First-principles data

compound, symmetry, case, theory, remark, result, expt.
C40 VSi2, P6222, -, CHGNet 0.3.0 (machine-learned potential), without LO-TO splitting, maximum zone-center phonon frequency (no LO-TO splitting) 313 cm^-1, -
NaGaTe2, "I4/mcm, no. 140", -, PET-OMAD-S (machine-learned potential), without LO-TO splitting, maximum zone-center phonon frequency (no LO-TO splitting) 215 cm^-1, -
In2SnTeO8, "Cmmm, no. 65", at 6 GPa, HSE06, without LO-TO splitting, maximum zone-center phonon frequency (no LO-TO splitting) 812 cm^-1, -
Rb2HgGeSe4, I-42m, -, PET-OMat-S (machine-learned potential), -, lowest q = 0 optical phonon frequency ν_opt (minus sign if imaginary) 35.57 cm^-1, -
Ag2In2TeS3, C2, -, PBEsol, -, average volume per atom 25.8 A^3/atom, -
SrCO3, "R3m, no. 160", -0.75% uniaxial strain along [0001], HSE06, -, a 5.144 Å; lattice constant c 8.553 Å; crystallographic density Dx 3.752 g/cm3; ⟨dNN⟩ 1.538 Å; smallest first-neighbour distance of strontium 2.553 Å; largest Sr–ligand distance in the first coordination shell 2.744 Å, "unstrained SrCO3 (strontianite, Pnma): density = 3.7 g/cm³ (298 K)"
ZnCrP2O7, "P1, no. 1", -, SevenNet-l3i5 (machine-learned potential), -, lowest q = 0 optical phonon frequency ν_opt (minus sign if imaginary) 62.85 cm^-1, -
HfSn2S5Se, Cm, -, r2SCAN+D3(BJ), -, ΔHf -0.94 eV/atom, -
FeRh2In, "P4/mmm, no. 123", -, HSE06, -, elastic tensor component C13 152.3 GPa; elastic tensor component C33 251.0 GPa; elastic tensor component C44 104.2 GPa; largest local magnetic moment (spin contribution) 3.746 μB; Hill-averaged Poisson ratio 0.308, -
TiTaSi2, "P2/m, no. 10", -, SG4, -, ΔHf -0.33 eV/atom, -
Ag2CuAsTe4, "I-4, no. 82", -1% biaxial strain in the (110) plane, PBEsol, -, density of states within about 0.2 eV of the Fermi energy 0.328 states/eV per atom; total energy per atom referenced to zero strain 1.249 meV atom⁻¹; mean in-plane stress σ∥ (positive = tensile) -0.705 GPa, -
MgZn2S3, "Pmn21, no. 31", -, PET-MAD-S 1.6 (machine-learned potential), -, direction-averaged lattice contribution to the thermal conductivity at room temperature 15.72 W/m·K; average lattice thermal conductivity of the isotopically pure crystal at room temperature 16.45 W/m·K, -
Ga2GeTe, "I-42d, no. 122", -, r2SCAN, -, crystallographic density Dx 5.317 g/cm3; ⟨dNN⟩ 2.515 Å; a 5.962 Å; lattice constant c 11.94 Å; average distance from the Te site to its 4 nearest neighbors 2.745 Å, -
Sc2YAl2N5, "R3m, no. 160", +3% biaxial strain in the (0001) plane, r2SCAN, -, lowest q = 0 optical phonon frequency ν_opt (minus sign if imaginary) 91.57 cm^-1, -
SnZr3CGe3, P3m1, -, PET-OMAD-S (machine-learned potential), -, average volume per atom 20.3 A^3/atom, -
Cu2HgSnSe2Te2, "Fmm2, no. 42", +0.5% uniaxial strain along [010], r2SCAN+SOC, -, density of states within about 0.2 eV of the Fermi energy 0.069 states/eV per atom, -
SrLaLiSSe2, "Cmcm, no. 63", -, HSE06, -, crystallographic density Dx 4.512 g/cm3; ⟨dNN⟩ 2.668 Å; a 4.250 Å; b lattice parameter 13.44 Å; lattice constant c 10.92 Å; average distance from the Li site to its 4 nearest neighbors 2.505 Å, -
CdZn3TeSSe2, "Amm2, no. 38", -, SevenNet-0 (machine-learned potential), -, ΔHf -0.59 eV/atom, -
Na3Sr3Zn3BiAs2, Imm2, -, r2SCAN+D4, -, ΔHf -0.51 eV/atom, -
MoCu2Al, "P4/mmm, no. 123", -, SevenNet-l3i5 (machine-learned potential), -, Hill shear modulus 59.96 GPa; E_Hill 158.1 GPa; elastic tensor component C11 200.7 GPa; elastic tensor component C12 118.9 GPa; elastic tensor component C13 123.9 GPa; elastic tensor component C33 171.9 GPa, -
LaCo4Al3, "R-3m, no. 166", on the lattice of LaPt4Al3, HSE06, -, calculated band gap 0.00 eV, -
LiCaCoH6, F-43m, +2% biaxial strain in the (110) plane, PBEsol, -, total energy per atom referenced to zero strain 1.956 meV atom⁻¹; mean in-plane stress σ∥ (positive = tensile) 1.829 GPa, -
Pd3In2S2, "R-3m, no. 166", -, PET-OMAD-S (machine-learned potential), -, Hill shear modulus 31.43 GPa; E_Hill 83.43 GPa; elastic tensor component C11 118.4 GPa; elastic tensor component C12 63.72 GPa; elastic tensor component C13 54.44 GPa; elastic tensor component C33 143.7 GPa, -
La2SeF2Cl2, "R-3m, no. 166", +1.2% uniaxial strain along [1-100], HSE06+D3(BJ), -, "calculated smallest direct gap 3.660 eV; total energy per atom referenced to zero strain 1.005 meV atom⁻¹; σ (uniaxial, tension positive) 1.224 GPa", -